DFT results

LaRuZn [P-62m] | DFT-r2SCAN | interband ε2 (3 eV): 15 | interband ε2 (5 eV): 7.0
ScZrNi [Cm] | DFT-r2SCAN | states at the Fermi level: 0.78 per eV per atom
CmCuZnP2 [P3m1] | DFT-r2SCAN | sizes of spin moments (with spin-orbit coupling, Cm): 6.52 μB | net spin moment (with spin-orbit coupling): 6.83 μB per formula unit
CoC2O4·4H2O [P-1] | r²SCAN+U+rVV10 | elastic constant (C44): 30.1 GPa | elastic constant (C55): 13.1 GPa | elastic constant (C66): 13.2 GPa | elastic constant (C14): 2.2 GPa | elastic constant (C15): 7.1 GPa | elastic constant (C16): -0.1 GPa